Simulation summary

* Al2Te2Se (Imm2): r²SCAN+rVV10 for the defects, against the other code's G0W0 band edges p-type Fermi-level pinning energy relative to the G₀W₀ valence band maximum 0.85 eV